Computed values

NpLi$_{2}$GeSe$_{4}$ in P2/m, monoclinic | r²SCAN | E above hull 69 meV atom⁻¹ | cohesive energy per atom 3.88 eV per atom | theoretical density 5.82 g/cm3 | ΔE$_{f}$ with SOC -1.189 eV per atom